Computed values

Task: estimate the r2SCAN-D4//ωB97X-D3(BJ) result for the gas-phase dissociative electron attachment e⁻ + CoCl(tmeda) → CoCl⁻ + tmeda (tmeda: tetramethylethylenediamine) (remark: not checked against measurements).
Answer: 0 K thermochemical limit for the reaction 0.78 eV

Q: What does harmonic transition-state theory on rev-vdW-DF2 give for Ru(CH2CHCH2)* + O* → Ru(CH2CHCH)* + OH* on Ru(0001) (remark: this method missed its lab check on barriers)?
A: The log10 of the forward rate constant in s⁻¹ at 200 °C, per site at unit coverages is -3.0, the log10 of the forward rate constant in s⁻¹ at 300 °C, per site at unit coverages is -0.3, the log10 of the forward rate constant in s⁻¹ at 400 °C, per site at unit coverages is 1.5 and the log10 of the reverse reaction rate per site in s⁻¹ at unit coverages and 300 °C is 3.7.

Task: estimate the HSE06-D3(BJ)//r2SCAN+rVV10 result for the reaction H* + H* → H2(g) (recombinative desorption) at the two atoms of the upper terrace's last dimer (Si-H and Si-H) on H-covered Si(001)-2×1 with rebonded SB steps (4.73 nm² cell) (remark: not checked against measurements; a bare dimer is flat rather than buckled in some state).
Answer: overall reaction energy, products separated 2.09 eV, ΔEr to the adsorbed product state, prior to desorption 2.04 eV and energy required to desorb the gaseous product 0.06 eV

Q: What does rev-vdW-DF2 give for subsurface interstitial H under the Ru/Si-terminated CsCl-type RuSi(110) surface (the most weakly bound atom of an adsorbed layer of 9.6 H atoms/nm² (7 per cell), with the others left on the surface, most stable site 2.15 to 4.3 Å deep)?
A: The greatest distance moved by a host atom under the combined influence of the cell's H atoms is 0.28 Å and the substrate distortion energy E_dist per cell from all hydrogen atoms combined is 0.65 eV.